First-principles data

HfSnO4 (P-4m2) was studied in RPBE, where its ΔE_f equals -2.29 eV per atom.